Simulation summary

Li3EuMnN3 (space group R-3) by r²SCAN => mean Bader atomic volume of lithium 3.1 Å^3, mean Bader atomic volume of europium 17.5 Å^3, mean Bader atomic volume of manganese 10.5 Å^3, mean Bader atomic volume of nitrogen 17.5 Å^3
CsMg2P3O10 (space group Pbcn) by r²SCAN => mean Bader atomic volume of cesium 40.1 Å^3, mean Bader atomic volume of magnesium 4.9 Å^3, mean Bader atomic volume of phosphorus 2.9 Å^3, mean Bader atomic volume of oxygen 17.8 Å^3